Computed values

α-Si₃N₄ in P31c, neutral N vacancy (VN) (site 4 of 4), supercell of 28 atoms, under nitrogen-rich conditions
functional: PET-OMat-S (machine-learned potential)
defect formation enthalpy ΔH_f: 4.87 eV

TiSn2O6 in C222
functional: r²SCAN
remark: doubtful: it includes the strain energy of another functional's geometry
enthalpy of formation: -2.02 eV per atom

AlN in F4̄3m, O atom occupying a N lattice site (ON), sublattice concentration 1/27
functional: r²SCAN
substitution energy: -0.50 eV

3R-CaSi2 in R-3m, (11-20) surface, 3.8 Å film
functional: WC
remark: doubtful: it includes the strain energy of another functional's geometry
surface energy σ: 0.99 J/m2

ScSbSeTe₂, sheet
functional: r²SCAN
lattice constant a: 4.146 angstrom
thickness t measured between outermost atomic centres: 6.953 angstrom

PtAs₂ in Pa3̄, S atom occupying an As lattice site (SAs), with 12.5% sulfur
functional: MS2
computed occupied-unoccupied gap: 0.000 eV

ScAlO3 in R32, F substituting for O (next to 2 Al and 2 Sc), 1 in 24
functional: r²SCAN
remark: doubtful: it includes the strain energy of another functional's geometry
substitution energy: 1.90 eV

KAgTe in P4/nmm
functional: PBEsol
cell volume per atom: 29.3 Å³/atom

InCl in Cmcm, (100) surface plane, 8.6 Å thick layer
functional: HSE06@PBE
computed smallest valence-to-conduction band gap at the same k-point: 2.363 eV

SrIr₂ in Fd3̄m, Ni atom occupying an Ir lattice site (NiIr), sublattice concentration 1/16
functional: PBEsol
electronic density of states near the Fermi level (within about 0.4 eV): 0.971 states/eV per atom

TiGaCl₆, sheet
functional: HSE06
conduction band minimum below the vacuum level: 4.73 eV

PdF₄ in I4₁md, (100) surface plane, 6.6 Å thick layer
functional: HSE06@PBE
computed energy gap: 1.32 eV